crystal	theory	d$_{TS}$(ad–Ir), shortest, lowest-barrier hop [Å]	vertical distance above the clean surface's outermost atom at the saddle of the minimum-barrier hop [Å]	Bader charge at the saddle point of the lowest-barrier hop [e]	absolute Hirshfeld spin moment of the adatom at the saddle point of the easiest hop [Bohr magnetons]
lone iridium adatom on Ir(111)	r2SCAN+rVV10	2.40	1.93	-0.04	1.28